{"compound": "AgBSe2", "space_group": "I-42d", "method": "PBEsol, with HSE06's band energies", "acoustic phonon contribution to electron resistivity (to the nearest 5%) [%]": 30, "electron momentum relaxation time [fs]": 45, "best-axis electron mobility from a full-matrix-element calculation [cm²/Vs]": 260, "n-type Seebeck coefficient magnitude predicted by that model for 10¹⁸ carriers/cm³ [uV/K]": 370, "electron density-of-states effective mass (HSE06) [m_e]": 0.37, "μe ⊥ c (tetragonal, trigonal or hexagonal) [cm²/Vs]": 180}
{"compound": "AgAlTe2", "space_group": "I-42d", "method": "PBEsol, with HSE06's band energies", "acoustic phonon contribution to electron resistivity (to the nearest 5%) [%]": 5, "electron momentum relaxation time [fs]": 110, "best-axis electron mobility from a full-matrix-element calculation [cm²/Vs]": 1300, "n-type Seebeck coefficient magnitude predicted by that model for 10¹⁸ carriers/cm³ [uV/K]": 220, "electron density-of-states effective mass (HSE06) [m_e]": 0.14, "relative contribution of acoustic modes to the resistivity of holes, to the nearest 5% [%]": 5}
{"compound": "1T-SnSe2", "space_group": "P-3m1", "method": "PBEsol, with HSE06's band energies", "acoustic phonon contribution to electron resistivity (to the nearest 5%) [%]": 10, "electron momentum relaxation time [fs]": 18, "best-axis electron mobility from a full-matrix-element calculation [cm²/Vs]": 99, "n-type Seebeck coefficient magnitude predicted by that model for 10¹⁸ carriers/cm³ [uV/K]": 470, "electron density-of-states effective mass (HSE06) [m_e]": 1.28, "electron mobility μe parallel to the basal plane [cm²/Vs]": 99}
{"compound": "dialuminum trisulfide (Al2S3)", "space_group": "R-3c", "method": "PBEsol, with HSE06's band energies", "acoustic phonon contribution to electron resistivity (to the nearest 5%) [%]": 0.00, "electron momentum relaxation time [fs]": 38, "best-axis electron mobility from a full-matrix-element calculation [cm²/Vs]": 160, "n-type Seebeck coefficient magnitude predicted by that model for 10¹⁸ carriers/cm³ [uV/K]": 400, "electron density-of-states effective mass (HSE06) [m_e]": 0.77, "μe ⊥ c (tetragonal, trigonal or hexagonal) [cm²/Vs]": 130}
{"compound": "LiBaP", "space_group": "P63/mmc", "method": "PBEsol, with HSE06's band energies", "acoustic phonon contribution to electron resistivity (to the nearest 5%) [%]": 5, "electron momentum relaxation time [fs]": 13, "best-axis electron mobility from a full-matrix-element calculation [cm²/Vs]": 56, "n-type Seebeck coefficient magnitude predicted by that model for 10¹⁸ carriers/cm³ [uV/K]": 510, "electron density-of-states effective mass (HSE06) [m_e]": 1.21, "μe ⊥ c (tetragonal, trigonal or hexagonal) [cm²/Vs]": 56}
{"compound": "chalcopyrite lithium aluminum ditelluride", "method": "PBEsol, with HSE06's band energies", "acoustic phonon contribution to electron resistivity (to the nearest 5%) [%]": 5, "electron momentum relaxation time [fs]": 39, "best-axis electron mobility from a full-matrix-element calculation [cm²/Vs]": 180, "n-type Seebeck coefficient magnitude predicted by that model for 10¹⁸ carriers/cm³ [uV/K]": 360, "electron density-of-states effective mass (HSE06) [m_e]": 0.45, "μe ⊥ c (tetragonal, trigonal or hexagonal) [cm²/Vs]": 180}
{"compound": "Cd2 Hg1 S3", "space_group": "Cc", "method": "PBEsol, with HSE06's band energies", "acoustic phonon contribution to electron resistivity (to the nearest 5%) [%]": 0.00, "electron momentum relaxation time [fs]": 54, "best-axis electron mobility from a full-matrix-element calculation [cm²/Vs]": 650, "n-type Seebeck coefficient magnitude predicted by that model for 10¹⁸ carriers/cm³ [uV/K]": 210, "electron density-of-states effective mass (HSE06) [m_e]": 0.14, "relative contribution of acoustic modes to the resistivity of holes, to the nearest 5% [%]": 10}
{"compound": "Se1 Te1 Zn2", "space_group": "P-4m2", "method": "PBEsol, with HSE06's band energies", "acoustic phonon contribution to electron resistivity (to the nearest 5%) [%]": 0.00, "electron momentum relaxation time [fs]": 79, "best-axis electron mobility from a full-matrix-element calculation [cm²/Vs]": 960, "n-type Seebeck coefficient magnitude predicted by that model for 10¹⁸ carriers/cm³ [uV/K]": 220, "electron density-of-states effective mass (HSE06) [m_e]": 0.14, "μe ⊥ c (tetragonal, trigonal or hexagonal) [cm²/Vs]": 910}
{"compound": "defect chalcopyrite cadmium indium telluride", "space_group": "I-4", "method": "PBEsol, with HSE06's band energies", "acoustic phonon contribution to electron resistivity (to the nearest 5%) [%]": 0.00, "electron momentum relaxation time [fs]": 85, "best-axis electron mobility from a full-matrix-element calculation [cm²/Vs]": 1100, "n-type Seebeck coefficient magnitude predicted by that model for 10¹⁸ carriers/cm³ [uV/K]": 230, "electron density-of-states effective mass (HSE06) [m_e]": 0.14, "μe ⊥ c (tetragonal, trigonal or hexagonal) [cm²/Vs]": 1100}
{"compound": "calcium monophosphide (CaP)", "space_group": "P-62m", "method": "PBEsol, with HSE06's band energies", "acoustic phonon contribution to electron resistivity (to the nearest 5%) [%]": 10, "electron momentum relaxation time [fs]": 17, "best-axis electron mobility from a full-matrix-element calculation [cm²/Vs]": 240, "n-type Seebeck coefficient magnitude predicted by that model for 10¹⁸ carriers/cm³ [uV/K]": 390, "electron density-of-states effective mass (HSE06) [m_e]": 0.70, "relative contribution of acoustic modes to the resistivity of holes, to the nearest 5% [%]": 0.00}
{"compound": "Ag1 Te2 Y1", "space_group": "P-421m", "method": "PBEsol, with HSE06's band energies", "acoustic phonon contribution to electron resistivity (to the nearest 5%) [%]": 0.00, "electron momentum relaxation time [fs]": 21, "best-axis electron mobility from a full-matrix-element calculation [cm²/Vs]": 120, "n-type Seebeck coefficient magnitude predicted by that model for 10¹⁸ carriers/cm³ [uV/K]": 420, "electron density-of-states effective mass (HSE06) [m_e]": 0.73, "relative contribution of acoustic modes to the resistivity of holes, to the nearest 5% [%]": 5}
{"compound": "chalcopyrite lithium selenoindate", "method": "PBEsol, with HSE06's band energies", "acoustic phonon contribution to electron resistivity (to the nearest 5%) [%]": 0.00, "electron momentum relaxation time [fs]": 34, "best-axis electron mobility from a full-matrix-element calculation [cm²/Vs]": 240, "n-type Seebeck coefficient magnitude predicted by that model for 10¹⁸ carriers/cm³ [uV/K]": 290, "electron density-of-states effective mass (HSE06) [m_e]": 0.25, "μe ⊥ c (tetragonal, trigonal or hexagonal) [cm²/Vs]": 240}
{"compound": "chalcopyrite silver thioaluminate", "space_group": "I-42d", "method": "PBEsol, with HSE06's band energies", "acoustic phonon contribution to electron resistivity (to the nearest 5%) [%]": 5, "electron momentum relaxation time [fs]": 47, "best-axis electron mobility from a full-matrix-element calculation [cm²/Vs]": 330, "n-type Seebeck coefficient magnitude predicted by that model for 10¹⁸ carriers/cm³ [uV/K]": 270, "electron density-of-states effective mass (HSE06) [m_e]": 0.24, "μe ⊥ c (tetragonal, trigonal or hexagonal) [cm²/Vs]": 320}
{"compound": "CsAsCl4", "space_group": "P21", "method": "PBEsol, with HSE06's band energies", "acoustic phonon contribution to electron resistivity (to the nearest 5%) [%]": 5, "electron momentum relaxation time [fs]": 1, "best-axis electron mobility from a full-matrix-element calculation [cm²/Vs]": 6, "n-type Seebeck coefficient magnitude predicted by that model for 10¹⁸ carriers/cm³ [uV/K]": 680, "electron density-of-states effective mass (HSE06) [m_e]": 6.93, "weighted electron mobility μ(m*_DOS/me)^(3/2) [cm²/Vs]": 39}
{"compound": "O1 S3 Zn4", "space_group": "P-43m", "method": "PBEsol, with HSE06's band energies", "acoustic phonon contribution to electron resistivity (to the nearest 5%) [%]": 0.00, "electron momentum relaxation time [fs]": 52, "best-axis electron mobility from a full-matrix-element calculation [cm²/Vs]": 390, "n-type Seebeck coefficient magnitude predicted by that model for 10¹⁸ carriers/cm³ [uV/K]": 250, "electron density-of-states effective mass (HSE06) [m_e]": 0.22, "relative contribution of acoustic modes to the resistivity of holes, to the nearest 5% [%]": 15}
{"compound": "Ba1 O3", "space_group": "Aea2", "method": "PBEsol, with HSE06's band energies", "acoustic phonon contribution to electron resistivity (to the nearest 5%) [%]": 5, "electron momentum relaxation time [fs]": 5, "best-axis electron mobility from a full-matrix-element calculation [cm²/Vs]": 8, "n-type Seebeck coefficient magnitude predicted by that model for 10¹⁸ carriers/cm³ [uV/K]": 470, "electron density-of-states effective mass (HSE06) [m_e]": 1.13, "weighted electron mobility μ(m*_DOS/me)^(3/2) [cm²/Vs]": 8}
{"compound": "β-dimagnesium silicide", "method": "PBEsol, with HSE06's band energies", "acoustic phonon contribution to electron resistivity (to the nearest 5%) [%]": 5, "electron momentum relaxation time [fs]": 96, "best-axis electron mobility from a full-matrix-element calculation [cm²/Vs]": 610, "n-type Seebeck coefficient magnitude predicted by that model for 10¹⁸ carriers/cm³ [uV/K]": 370, "electron density-of-states effective mass (HSE06) [m_e]": 0.59, "weighted electron mobility μ(m*_DOS/me)^(3/2) [cm²/Vs]": 270}
{"compound": "Ag1 In1 S4 Zn2", "space_group": "I-42m", "method": "PBEsol, with HSE06's band energies", "acoustic phonon contribution to electron resistivity (to the nearest 5%) [%]": 0.00, "electron momentum relaxation time [fs]": 55, "best-axis electron mobility from a full-matrix-element calculation [cm²/Vs]": 500, "n-type Seebeck coefficient magnitude predicted by that model for 10¹⁸ carriers/cm³ [uV/K]": 240, "electron density-of-states effective mass (HSE06) [m_e]": 0.19, "μe ⊥ c (tetragonal, trigonal or hexagonal) [cm²/Vs]": 500}
{"compound": "B1 baria", "method": "PBEsol, with HSE06's band energies", "acoustic phonon contribution to electron resistivity (to the nearest 5%) [%]": 5, "electron momentum relaxation time [fs]": 13, "best-axis electron mobility from a full-matrix-element calculation [cm²/Vs]": 45, "n-type Seebeck coefficient magnitude predicted by that model for 10¹⁸ carriers/cm³ [uV/K]": 460, "electron density-of-states effective mass (HSE06) [m_e]": 1.16, "relative contribution of acoustic modes to the resistivity of holes, to the nearest 5% [%]": 5}
{"compound": "Be1 Hg1 Se2", "space_group": "I-42d", "method": "PBEsol, with HSE06's band energies", "acoustic phonon contribution to electron resistivity (to the nearest 5%) [%]": 0.00, "electron momentum relaxation time [fs]": 40, "best-axis electron mobility from a full-matrix-element calculation [cm²/Vs]": 470, "n-type Seebeck coefficient magnitude predicted by that model for 10¹⁸ carriers/cm³ [uV/K]": 250, "electron density-of-states effective mass (HSE06) [m_e]": 0.16, "μe ⊥ c (tetragonal, trigonal or hexagonal) [cm²/Vs]": 470}
{"compound": "cobalt sulfoantimonide (CoSbS)", "space_group": "P213", "method": "PBEsol, with HSE06's band energies", "acoustic phonon contribution to electron resistivity (to the nearest 5%) [%]": 5, "electron momentum relaxation time [fs]": 41, "best-axis electron mobility from a full-matrix-element calculation [cm²/Vs]": 47, "n-type Seebeck coefficient magnitude predicted by that model for 10¹⁸ carriers/cm³ [uV/K]": 590, "electron density-of-states effective mass (HSE06) [m_e]": 2.95, "relative contribution of acoustic modes to the resistivity of holes, to the nearest 5% [%]": 5}
{"compound": "defect chalcopyrite HgGa2Se4", "space_group": "I-4", "method": "PBEsol, with HSE06's band energies", "acoustic phonon contribution to electron resistivity (to the nearest 5%) [%]": 0.00, "electron momentum relaxation time [fs]": 51, "best-axis electron mobility from a full-matrix-element calculation [cm²/Vs]": 610, "n-type Seebeck coefficient magnitude predicted by that model for 10¹⁸ carriers/cm³ [uV/K]": 240, "electron density-of-states effective mass (HSE06) [m_e]": 0.15, "μe ⊥ c (tetragonal, trigonal or hexagonal) [cm²/Vs]": 610}
{"compound": "CoAsS", "space_group": "P213", "method": "PBEsol, with HSE06's band energies", "acoustic phonon contribution to electron resistivity (to the nearest 5%) [%]": 5, "electron momentum relaxation time [fs]": 44, "best-axis electron mobility from a full-matrix-element calculation [cm²/Vs]": 30, "n-type Seebeck coefficient magnitude predicted by that model for 10¹⁸ carriers/cm³ [uV/K]": 620, "electron density-of-states effective mass (HSE06) [m_e]": 4.13, "relative contribution of acoustic modes to the resistivity of holes, to the nearest 5% [%]": 5}
{"compound": "Ag1 In1 S4 Sn1", "space_group": "Imma", "method": "PBEsol, with HSE06's band energies", "acoustic phonon contribution to electron resistivity (to the nearest 5%) [%]": 0.00, "electron momentum relaxation time [fs]": 56, "best-axis electron mobility from a full-matrix-element calculation [cm²/Vs]": 560, "n-type Seebeck coefficient magnitude predicted by that model for 10¹⁸ carriers/cm³ [uV/K]": 240, "electron density-of-states effective mass (HSE06) [m_e]": 0.18, "weighted electron mobility μ(m*_DOS/me)^(3/2) [cm²/Vs]": 39}